At the r²SCAN with HSE06 band edges level, an Au_Zr center in ZrSiO4 in I4_1/amd shows a zero-phonon line for electron capture in charge state -1 of 3.61 eV, a relaxation energy for electron capture in charge state -1 of 1.02 eV, a mean energy of the phonons coupled to electron capture by a center of charge -1 of 86 meV, a lower bound on the HR factor for electron capture at charge -1 of 11.9, a classical electron capture barrier ΔEb (initial charge -1) of 1.63 eV and an emission bandwidth at 300 K for electron capture by a center of charge -1 of 0.72 eV.
At the DD-RSH-CAM level, a Mo_i center in Zn2SnO4 in P4_122 (remark: a lower state may be missing; the guest may have taken a host atom's site; this method missed its lab check on levels) shows a ZPL energy for hole capture by the +3 charge state of 2.65 eV, a structural relaxation energy after a defect of charge +3 captures a hole of 1.14 eV, a mean energy of the phonons coupled to hole capture by a centre of charge +3 of 70 meV, a Huang–Rhys factor (lower bound) for hole capture in the +3 charge state of 16.3, a classical NMP hole-capture barrier (initial charge state +3) of 0.50 eV and an emission maximum assuming radiative hole capture by a center of charge +3 of 1.51 eV.
According to DD-RSH-CAM, interstitial Pd in tetragonal PbTiO3 in P4mm (remark: a lower state may be missing; this method missed its lab check on levels) has a ZPL energy for hole capture by the +1 charge state of 2.29 eV, a structural relaxation energy after a defect of charge +1 captures a hole of 1.25 eV, a mean energy of the phonons coupled to hole capture by a centre of charge +1 of 63 meV, a Huang–Rhys factor (lower bound) for hole capture in the +1 charge state of 19.9, a classical NMP hole-capture barrier (initial charge state +1) of 0.22 eV and an emission maximum assuming radiative hole capture by a center of charge +1 of 1.04 eV.
According to r²SCAN with HSE06 band edges, a Zr_Zn center in cubic ZnS has a ZPL energy for hole capture by the +1 charge state of 1.76 eV, a structural relaxation energy after a defect of charge +1 captures a hole of 0.38 eV, a mean energy of the phonons coupled to hole capture by a centre of charge +1 of 37 meV, a Huang–Rhys factor (lower bound) for hole capture in the +1 charge state of 10.2, a classical NMP hole-capture barrier (initial charge state +1) of 1.25 eV and an emission FWHM at 300 K for hole capture in charge state +1 of 0.36 eV.